DFT results

| formula | symmetry | case | measured | method | result |
|---|---|---|---|---|---|
| YLuAl2O6 | I-42m, No. 121 | pressurized to 10 GPa | - | GGA-PBE | lowest optical phonon at the zone centre (negative if imaginary) -187.4 cm⁻¹ |
| Janus SnSSe | P3m1 | -0.75% biaxial strain in the (0001) plane | - | DFT-LDA | lowest optical phonon at the zone centre (negative if imaginary) 150.1 cm⁻¹ |
| ordered BaZr0.5Ti0.5O3 | P4mm, No. 99 | - | - | GGA-PBEsol | lowest optical phonon at the zone centre (negative if imaginary) 89.94 cm⁻¹; mean electronic relative permittivity 5.365; long-wavelength refractive index (mean over directions) 2.316; birefringence (extraordinary less ordinary index) -0.089 |
| ordered W0.75Mo0.25O3 | P4/mmm, No. 123 | - | - | SevenNet-0 (machine-learned potential) | lowest optical phonon at the zone centre (negative if imaginary) -228.7 cm⁻¹ |
| B20 FeSi | - | -4.5% strain along the [111] axis, no transverse cell relaxation | - | SevenNet-0 (machine-learned potential) | lowest optical phonon at the zone centre (negative if imaginary) 124.1 cm⁻¹ |
| Mg2PdAg | P4/mmm, No. 123 | - | - | PET-OMat-S (machine-learned potential) | lowest optical phonon at the zone centre (negative if imaginary) 93.03 cm⁻¹ |
| PtCu2Al | R-3m, No. 166 | - | - | EAM (force field) | lowest optical phonon at the zone centre (negative if imaginary) 67.00 cm⁻¹ |
| AlB2N2P | Cm, No. 8 | - | - | PET-MAD-S 1.6+D3(BJ) (machine-learned potential) | lowest optical phonon at the zone centre (negative if imaginary) 183.6 cm⁻¹ |
| AuCu2 | P-3m1, No. 164 | -2% strain applied along the [0001] axis | - | revPBE | lowest optical phonon at the zone centre (negative if imaginary) 73.33 cm⁻¹ |
| dhcp Al | - | ε_biax = +3% in the (0001) plane, all other strains zero | - | GGA-PBEsol | lowest optical phonon at the zone centre (negative if imaginary) 78.63 cm⁻¹ |
| 2H-Si0.5Ge0.5 | - | -2% strain applied along the [1-100] axis | - | r2SCAN meta-GGA | lowest optical phonon at the zone centre (negative if imaginary) 76.07 cm⁻¹ |
| alpha-Ti | - | +1.5% (0001) biaxial strain | - | DFT-LDA | lowest optical phonon at the zone centre (negative if imaginary) 118.6 cm⁻¹ |
| Al2NP | P3m1 | - | - | GGA-PBEsol | lowest optical phonon at the zone centre (negative if imaginary) 144.4 cm⁻¹ |
| WSSe | - | two-dimensional (2D) nanosheet, biaxial strain ε_∥ = -1% | - | r2SCAN meta-GGA | lowest optical phonon at the zone centre (negative if imaginary) 204.6 cm⁻¹ |
| SnPb2S3 | Immm, No. 71 | ε_biax = +4.5% in the (001) plane, all other strains zero | - | GGA-PBEsol | lowest optical phonon at the zone centre (negative if imaginary) -109.0 cm⁻¹ |
| hexagonal WC | P-6m2 | on the lattice of WN | - | PET-OMAD-S (machine-learned potential) | lowest optical phonon at the zone centre (negative if imaginary) 635.7 cm⁻¹ |
| tetragonal perovskite BaTiO3 | - | - | electronic permittivity = 5.8 (square of refractive index), refractive index = 2.368 (at 589.3 nm, 298 K, constant from 20 to 105 C), size of the birefringence = 0.055 (tetragonal, single crystal, at 589 nm, 298 K, optically negative, nc < na) | GGA-PBEsol | lowest optical phonon at the zone centre (negative if imaginary) -110.2 cm⁻¹; mean electronic relative permittivity 6.207; long-wavelength refractive index (mean over directions) 2.491; birefringence (extraordinary less ordinary index) -0.143 |
| Se | P3121, No. 152 | +3% (0001) biaxial strain | - | PBE+D3(BJ) | lowest optical phonon at the zone centre (negative if imaginary) 117.9 cm⁻¹ |
| B2 TiRu | - | -2.4% strain applied along the [110] axis | - | GGA-PBE | lowest optical phonon at the zone centre (negative if imaginary) 214.9 cm⁻¹ |
| BN | Fmm2, No. 42 | ε_biax = -3.6% in the (010) plane, all other strains zero | - | GFN1-xTB (tight binding) | lowest optical phonon at the zone centre (negative if imaginary) 571.5 cm⁻¹ |
| moncheite (PtTe2) | - | ε_biax = +2% in the (10-10) plane, all other strains zero | - | PBE+D3(BJ) | lowest optical phonon at the zone centre (negative if imaginary) 95.93 cm⁻¹ |
| ordered AlP0.5As0.5 | Pmn21, No. 31 | using the Ga2PAs cell parameters | - | GGA-PBEsol | lowest optical phonon at the zone centre (negative if imaginary) 69.24 cm⁻¹; mean electronic relative permittivity 8.958; long-wavelength refractive index (mean over directions) 2.993 |
| ordered KCl0.5Br0.5 | P4/mmm, No. 123 | pressurized to 3 GPa | - | GGA-PBE | lowest optical phonon at the zone centre (negative if imaginary) 41.78 cm⁻¹; mean electronic relative permittivity 2.559; long-wavelength refractive index (mean over directions) 1.600; birefringence (extraordinary less ordinary index) -0.003 |
| ordered Hg0.8Zn0.2S | R3m, No. 160 | - | - | PET-MAD-S 1.6 (machine-learned potential) | lowest optical phonon at the zone centre (negative if imaginary) 19.31 cm⁻¹ |
| 2H-CuInO2 | P63/mmc, No. 194 | shear strain of +1.2% between the [11-20] and [0001] directions | - | GGA-PBE | lowest optical phonon at the zone centre (negative if imaginary) 37.97 cm⁻¹ |
| AgO4I | I-42m, No. 121 | +2% (001) biaxial strain | - | r²SCAN+rVV10 | lowest optical phonon at the zone centre (negative if imaginary) 81.40 cm⁻¹ |
| Mg2ZrGeO6 | R3, No. 146 | - | - | GGA-PBE | lowest optical phonon at the zone centre (negative if imaginary) 196.7 cm⁻¹; mean electronic relative permittivity 4.054; long-wavelength refractive index (mean over directions) 2.014; birefringence (extraordinary less ordinary index) 0.030 |
| AgMg2InSe4 | Cm, No. 8 | - | - | MACE-MPA-0 (machine-learned potential) | lowest optical phonon at the zone centre (negative if imaginary) 28.64 cm⁻¹ |
| ZrSi5N8 | I-4, No. 82 | - | - | DFT-LDA | lowest optical phonon at the zone centre (negative if imaginary) 39.23 cm⁻¹; mean electronic relative permittivity 5.426; long-wavelength refractive index (mean over directions) 2.329; birefringence (extraordinary less ordinary index) 0.024 |
| ordered Sc0.5Al0.5N | R-3m, No. 166 | +1% strain applied along the [11-20] axis | - | r2SCAN meta-GGA | lowest optical phonon at the zone centre (negative if imaginary) 213.1 cm⁻¹ |
| AgIn | P-6m2 | - | - | RPBE | lowest optical phonon at the zone centre (negative if imaginary) 61.16 cm⁻¹ |
| fluorite-type CoSi2 | Fm-3m, No. 225 | +0.8% (110) biaxial strain | - | GFN1-xTB (tight binding) | lowest optical phonon at the zone centre (negative if imaginary) 296.0 cm⁻¹ |